Simulation summary

| Compound | Symmetry | System | Method | Remark | Result |
|---|---|---|---|---|---|
| ordered Hf$_{0.5}$Zr$_{0.5}$O$_2$ | Pc, monoclinic | Sc–vacancy defect pair (Sc$_{\mathrm{Hf}}$–Vac$_{\mathrm{O}}$), O site, CN = 2 Hf + 2 Zr, ⟨d⟩ = 2.19 Å, M = 0 μB (q = -1) and 1 μB (q = -2) | r2SCAN meta-GGA | the pair isn't bound at some charges; the host also self-traps holes; such values missed their lab check | emission width at 0 K (hole capture at charge -2) 0.47 eV |
| Hf$_{0.5}$Zr$_{0.5}$O$_2$ (polar orthorhombic, Pca2_1) co-doped with Al on 6.25% and Ti on 3.12% of cation sites, with charge-compensating vacancies on 1.56% of the O sublattice | - | σ = 0, Zr$_{15}$Hf$_{14}$Al$_2$TiO$_{63}$ SQS (one configuration), homogeneous P reversal through P4_2/nmc | HSE06 on r2SCAN+rVV10 geometries | not checked against measurements; the tetragonal structure is distorted | switching barrier 53.1 meV per formula unit |
| titanium mononitride | Fm$\bar{3}$m, cubic | close-packed step with a square microfacet (A-step) on the Ti termination of the (111) surface, unreconstructed single-height step, (335) vicinal with 9.5 Å terraces, PBEsol 2nd-most-stable edge at midpoint μ, minimum coordination 3 at Ti, surplus of 0.33 N atoms per period over bulk plus terraces | r2SCAN+rVV10 on rescaled PBEsol geometries | this method missed its lab check; run without spin, though a magnetic state lies lower; the unreconstructed terrace may be unstable against steps | step formation energy per period (chemical potentials midway between the pure elements' limits) -435 meV; step formation energy per length (chemical potentials midway between the pure elements' limits) -145.2 meV/Å; step formation energy per period (Ti-rich, at pure Ti's chemical potential) 247 meV; step formation energy per period (N-rich, at pure N's chemical potential) -1117 meV |
| bare CoSi2(111), ending in a Si-Co-Si trilayer | - | O atom (bonded to Ru, and to Si of the surface; one of 4 alike) of intact adsorbed RuO4, coverage 0.91 per nm² | r2SCAN ΔSCF on r2SCAN+rVV10 geometries | not checked against measurements; partly dissociated, with a bond stretched by over 18%; may be in another magnetic state; at best metastable, as a reacted form is lower; a bond of the surface opens | core-level O 1s binding-energy shift (relative to O bonded to Ru in gaseous RuO4, after adding the adsorbate-free surface's work function) -5.25 eV; initial-state part of the O 1s shift (relative to O bonded to Ru in gaseous RuO4, after adding the adsorbate-free surface's work function) -2.25 eV; final-state (screening) part of the O 1s shift (relative to O bonded to Ru in gaseous RuO4, after adding the adsorbate-free surface's work function) -3.00 eV |